tetragonal IrAu₄Zn₅ (space group #123), 193Ir Mössbauer spectrum by DFT-r2SCAN -> quadrupole splitting ΔEQ of Ir 1.69 mm/s, zz component of the Ir electric-field-gradient tensor in its principal axis system 10.9 ×10²¹ V/m², asymmetry parameter of the electric field gradient at Ir 0.00
cubic Mg₆Ni₁₆As₇ (space group #225) by DFT-r2SCAN -> ε1 at 633 nm 0.07
orthorhombic PuOsB₄ (space group #65) by DFT-r2SCAN -> zz component of the Os electric-field-gradient tensor in its principal axis system -6.11 ×10²¹ V/m², asymmetry parameter of the electric field gradient at Os 0.85, absolute value of the nuclear quadrupole coupling constant of osmium 127 MHz, maximum osmium nuclear quadrupole resonance (NQR) frequency 70.8 MHz
tetragonal IrPdP (space group #129), 193Ir Mössbauer spectrum by DFT-r2SCAN -> quadrupole splitting ΔEQ of Ir 0.93 mm/s, zz component of the Ir electric-field-gradient tensor in its principal axis system 6.03 ×10²¹ V/m², asymmetry parameter of the electric field gradient at Ir 0.00
P4mm BaTiO₃(210) on an I-42d CuAlTe₂(110) substrate by r2SCAN+rVV10 -> potential step due to the interface dipole -1.38 eV
trigonal barium cadmium tantalate (space group #164), W substituting for Ta, at the defect's most favorable μ limit by r2SCAN with HSE06 band edges (remark: further charges may be stable) -> formation energy E_f of the defect with charge +1 for a Fermi level at the top of the valence band -2.91 eV, formation energy E_f of the defect with charge 0 for a Fermi level at the top of the valence band 1.11 eV, formation energy E_f of the defect with charge -1 for a Fermi level at the top of the valence band 5.47 eV, formation energy E_f of the defect with charge -2 for a Fermi level at the top of the valence band 10.06 eV
monoclinic TlTi₅Se₈ (space group #12) by r2SCAN + spin-orbit coupling -> MAE density 0.20 MJ/m³, magnetic anisotropy ΔE 0.075 meV per magnetic atom
tetragonal BaAgTeF (space group #129), Ag on the Ba site, at the defect's most favorable μ limit by r2SCAN+rVV10 with HSE06 band edges -> defect formation enthalpy with the Fermi energy at midgap 0.31 eV
Rb2Cu2NiCl6 (space group P-1) by r2SCAN+U+rVV10 -> hole mass mh at 3° off the b-axis 2.8 m0, hole effective mass along a direction 20° from [10−1] 16 m0, hole effective mass along a direction 15° from [1−11] 27 m0
cubic K₄LiCu₃F₁₂ (space group #229) by r2SCAN shifted to the HSE06 gap -> direct absorption coefficient at 589 nm 30 per μm
hexagonal Ca₆PtSb₂ (space group #189) by r2SCAN+rVV10 -> C11 72.3 GPa, C12 31.7 GPa, C13 27.3 GPa, C33 74.7 GPa, C44 21.4 GPa
Ba₂.₆₈₈Sr₀.₃₁₂GeO (space group #62), configurationally random alloy by DFT-HSE06 -> computed bandgap energy 0.58 eV
hexagonal Hf₆MnBi₂ (space group #189) by r2SCAN + spin-orbit coupling -> m_orb(Mn) for M ∥ c -0.036 Bohr magnetons
tetragonal SrMg₂AuGa (space group #107), 197Au Mössbauer spectrum by DFT-r2SCAN -> quadrupole splitting ΔEQ of Au -1.68 mm/s, zz component of the Au electric-field-gradient tensor in its principal axis system -15.8 ×10²¹ V/m², asymmetry parameter of the electric field gradient at Au 0.00
K2UO4 (space group I4/mmm), Nb on U's site, in the growth that favours it most by r2SCAN with HSE06 band edges -> defect formation enthalpy with the Fermi energy at midgap 0.98 eV
orthorhombic thallium manganese chloride (space group #62) by r2SCAN + spin-orbit coupling -> m_orb(Mn) for M ∥ c 0.005 Bohr magnetons, m_orb(Mn) for M ∥ b 0.005 Bohr magnetons
Ti3VIr2 (space group P-3m1) by DFT-r2SCAN -> zz component of the Ir electric-field-gradient tensor in its principal axis system 1.63 ×10²¹ V/m², asymmetry parameter of the electric field gradient at Ir 0.00
LiBa3RuIrO9 (space group P63mc) by r2SCAN shifted to the HSE06 gap -> direct absorption coefficient at 589 nm 33 per μm
orthorhombic MgOsO₄ (space group #65), 189Os Mössbauer spectrum by DFT-r2SCAN -> e²qQ for Os -6.25 mm/s, zz component of the Os electric-field-gradient tensor in its principal axis system -8.78 ×10²¹ V/m², asymmetry parameter of the electric field gradient at Os 0.22
black phosphorus (space group #64), substitutional S by DFT-HSE06 -> trap depth Ec − Et (+1/0) 0.49 eV, trap depth Ec − Et (0/-1) 0.14 eV
tetragonal Ca₂IrZn₃Ga₄ (space group #115) by DFT-r2SCAN -> zz component of the Ir electric-field-gradient tensor in its principal axis system -13.0 ×10²¹ V/m², asymmetry parameter of the electric field gradient at Ir 0.00, absolute value of the nuclear quadrupole coupling constant of iridium 256 MHz, maximum iridium nuclear quadrupole resonance (NQR) frequency 128 MHz
Sc2MgAu (space group P4/mmm), 197Au Mössbauer spectrum by DFT-r2SCAN -> quadrupole splitting ΔEQ of Au -1.53 mm/s, zz component of the Au electric-field-gradient tensor in its principal axis system -14.5 ×10²¹ V/m², asymmetry parameter of the electric field gradient at Au 0.00
orthorhombic Bi₃IrO₇ (space group #63) by DFT-r2SCAN -> Ir-projected spin moment magnitude from a calculation with spin-orbit coupling 0.23 Bohr magnetons, total ms (with SOC) 0.64 μB per formula unit
HgZn3O4 (space group Pmn21) by HSE06 + spin-orbit coupling -> ni at 600 K 2.9e+14 cm⁻³